Mg$_6$Ir$_5$Cu (Cmmm, orthorhombic) by r²SCAN => ⟨q$_{Bader}$⟩(Mg) 1.61 e, ⟨q$_{Bader}$⟩(Ir) -1.80 e, ⟨q$_{Bader}$⟩(Cu) -0.64 e